Computed values

[r²SCAN] K3NbO2S2 (#42), (110) face, 6.9 Å thick: surface energy = 0.30 J/m²
[PBEsol] silver monofluoride (AgF) (#194), (10-10) face, 7.9 Å thick: surface energy = 0.33 J/m²
[r²SCAN] Ta6VFe (#139), (100) face, 8.9 Å thick: surface energy = 2.64 J/m²
[HISS+SOC] MgSe2 (#12), (001) face, 9.7 Å thick (remark: doubtful: it includes the strain energy of another functional's geometry): surface energy = 0.57 J/m²
[r²SCAN] Y3Ge2 (#127), (100) face, 3.8 Å thick: surface energy = 1.45 J/m²
[r²SCAN+D4] Sr2AgBi (#225), (110) face, 5.6 Å thick: surface energy = 0.59 J/m²
[PBEsol] Ga2AlP3 (#9), (010) face, 5.8 Å thick: surface energy = 1.02 J/m²
[EAM (force field)] CoCuAl3 (R3m), (11-20) surface, 6.8 Å film: surface energy = 1.31 J/m²
[LDA] InAl2PSb2 (#156), (11-20) face, 8.5 Å thick: surface energy = 0.55 J/m²
[HSE06] aluminium monoxycarbide (Al2CO) (#122), (110) face, 4.7 Å thick: surface energy = 2.11 J/m²
[CHGNet 0.3.0 (machine-learned potential)] Pb3Sn2SeTe4 (Imm2), (010) surface, 12.6 Å film: surface energy = 0.06 J/m²
[PBEsol] CoAgCu2 (#160), (11-20) face, 6.5 Å thick: surface energy = 1.55 J/m²
[SCAN+rVV10] BeZnS2 (#33), (100) face, 6.2 Å thick (remark: doubtful: it includes the strain energy of another functional's geometry): surface energy = 0.64 J/m²
[PET-OMat-S (machine-learned potential)] MgCdZn2Te4 (#160), (11-20) face, 8.8 Å thick: surface energy = 0.21 J/m²
[TM] MgIr2Sn2 (#164), (11-20) face, 8.9 Å thick (remark: doubtful: it includes the strain energy of another functional's geometry): surface energy = 1.36 J/m²
[r²SCAN] TaNb2Ge2 (#127), (101) face, 9.4 Å thick: surface energy = 2.16 J/m²
[PBEsol] cadmium orthosilicate (Cd2SiO4) (#70), (001) face, 14.8 Å thick: surface energy = 0.86 J/m²
[BEEF-vdW] Sn5GeSe6 (#12), (010) face, 18.7 Å thick (remark: doubtful: it includes the strain energy of another functional's geometry): surface energy = 0.28 J/m²
[MACE-MPA-0 (machine-learned potential)] lithium gallium oxide (LiGaO2) (#122), (110) face, 6.3 Å thick: surface energy = 1.19 J/m²
[PBEsol] BeZn2SeTe2 (P3m1), (11-20) surface, 10.2 Å film: surface energy = 0.35 J/m²
[PBEsol] Mg2Ir3Zn3 (#38), (010) face, 5.9 Å thick: surface energy = 1.75 J/m²
[PET-OMat-S (machine-learned potential)] Hf5NbFe4 (P4/mmm), (110) surface, 4.4 Å film: surface energy = 1.82 J/m²
[HSE06] PtCu4 (#87), (001) face, 7.4 Å thick (remark: doubtful: it includes the strain energy of another functional's geometry): surface energy = 1.49 J/m²
[vdW-DF2] La3AuGa3Ge2 (P-62m), (10-10) surface, 18.9 Å film (remark: doubtful: it includes the strain energy of another functional's geometry): surface energy = 0.61 J/m²